DFT results

CaMnI₄ [C2/m]; r2SCAN+rVV10; volume 36.8 Å³/atom
(010) Mg₃Te₂Se surface [Cc], against: CdTe; band alignment in DD-RSH-CAM (as a correction to r2SCAN); barrier for electrons from CdTe by DD-RSH-CAM 1.07 eV; barrier for holes from CdTe by DD-RSH-CAM 0.90 eV; limiting barrier from CdTe by DD-RSH-CAM 0.90 eV
SiO2 [Fd-3m]; HSE06; net magnetic moment 0.00 μB/atom
Sc7HfMo12O48 [P1]; r2SCAN; net magnetic moment 0.00 μB/atom
WIr2 [Cmcm], (131) surface; r2SCAN; work function 5.11 eV
Sr4Zr3TiO12 [P21], (010) surface; r2SCAN; surface energy 1.25 J/m2
(011̄) ordered Ge₀.₁₈₇₅Si₀.₈₁₂₅ surface [P1]; r2SCAN; surface energy 1.40 J/m2
Hf₄GaC₂ [Cmcm]; r2SCAN; volume 15.7 Å³/atom